formula & space group & method & result \\
\hline
tetragonal Ca2Sr2SbAsO & I4mm & r2SCAN+rVV10 & electron DOS effective mass 0.31 m_0; effective density of states in the conduction band at 300 K 4.4e+18 cm^-3; energy separation between the two lowest conduction bands 0.93 eV; hole eff. mass 0.43 m_0; hole density-of-states effective mass 1.5 m_0; effective density of states at the valence band edge at 300 K 4.8e+19 cm^-3 \\
rhombohedral PuMn4S8 & R-3m & r2SCAN meta-GGA & mean atomic volume 21.5 Å3/atom \\
hexagonal IrPt3O8 & P6_3mc & HSE06 hybrid DFT & size of the largest magnetic moment inside any iridium atomic sphere 0.46 μB \\
monoclinic WAmBa2O6 & C2/m & r2SCAN+U & E(VB) − E(VB−1) in the spin channel of the valence-band maximum 0.04 eV \\